{"compound": "interstitial Cu in a-SiCN:H with 21 at.% H", "system": "net charge +1, mean of per-cell minimum-energy sites", "method": "DFT (r2SCAN)", "remark": "this method missed its lab check; the glass is a bond-switching model; the guest binds to a flaw of the glass in some cells", "nearest-neighbour distance from Cu [Å]": 1.75}
{"compound": "gas-phase dissociation GaH2(OSiMe3) → GaH2 + OSiMe3", "method": "ωB97M-V//ωB97X-D3(BJ)", "remark": "not checked against measurements", "ΔE_diss(0 K) [eV]": 4.72}
{"compound": "the aqueous equilibrium [RuO2F(OH)(H2O)] ⇌ [RuO2F(OH)2]⁻ + H⁺", "method": "ωB97M-V/C-PCM//B3LYP-D4 with no outer waters and a literature proton hydration energy", "remark": "the same calculation in ωB97M-V/SMD missed its lab check; a closed shell was kept, though an open one is lower", "pK_a at 25 °C": -1.8}
{"compound": "cubic W", "space_group": "Im3̄m, no. 229", "system": "F on an interstitial site at the 90° (edge) 1/2⟨111⟩ dislocation, 1/2⟨111⟩(110) slip system, dislocation line along ⟨112⟩, one defect every 7.7 Å along the dislocation", "method": "DFT (PBEsol)", "nearest-neighbor distance of F in the bulk [Å]": 2.01, "Löwdin partial charge of F in bulk material [e]": -0.27}
{"compound": "polar orthorhombic (Pca21) ZrO2 with Ti on 6.25% of the cation sites", "system": "(001) film at 0% biaxial strain, one quasi-random Zr30Ti2O64 cell, uniform polarization reversal with oxygen crossing the cation planes, through Pbcm", "method": "r2SCAN+rVV10", "remark": "not checked against measurements", "transition-state energy for polarization switching, relative to the initial polar state [meV per formula unit]": 120.7, "energy difference between the reversed and initial states at fixed dopant positions [meV per formula unit]": 0.1, "half the switched polarization along c [μC/cm2]": 68.5}
{"compound": "SrTiO₃–SrHfO₃ perovskite superlattice with (110) orientation", "system": "1 and 1 cation planes in turn, stress-free, space group P21, pseudocubic axes a ≤ b, single domain at 0 K and fixed strain", "method": "r2SCAN+rVV10 with PBEsol's Born charges and ε∞", "remark": "this method missed its lab check; the cell is polar, so this may be a frozen ferroelectric's response; omits the quantum motion that keeps real SrTiO3 non-polar", "k value normal to the layers between fields of ±1 MV/cm": 50.6, "ΔP⊥ at an out-of-plane field of 1 MV/cm [μC/cm2]": 4.39, "capacitive energy density with an electric field of 1 MV/cm across the layers [J/cm³]": 2.19}
{"compound": "the gas-phase dissociative electron attachment e⁻ + NbH2 → NbH⁻ + H", "method": "PBE0-D3(BJ)//ωB97X-D3(BJ)", "remark": "not checked against measurements; a ground state's spin is unsure", "reaction threshold energy from thermochemistry at 0 K [eV]": 2.05}
{"compound": "amorphous InGaZnO4 of low density (5.24 g/cm³)", "system": "O atom (neighbours Ga at 1.84 Å (which has 4 O), Ga at 1.88 Å (3 O), In at 2.07 Å (5 O); 2.97 Å from the defect) at an O vacancy (charge 0; the missing O was bonded to 1 In, 1 Ga and 1 Zn; nearest metals Ga at 1.5 Å, Zn at 1.7 Å, In at 2.3 Å, Zn at 3.0 Å and Zn at 3.2 Å)", "method": "HSE06 on r2SCAN geometries", "remark": "such values missed their lab check; a learned potential made the glass; the structure isn't a minimum in HSE06", "¹⁷O QCC (C_Q) [MHz]": 5.50, "quadrupole asymmetry parameter η": 0.35}